According to r²SCAN, cubic K₃O₄Sb (space group P4̄3n) (under biaxial strain of -4.5% in the (001) plane, other dimensions fixed) (remark: doubtful: two programs disagree under PBEsol) has an energy relative to the unstrained cell of 27.43 meV/atom.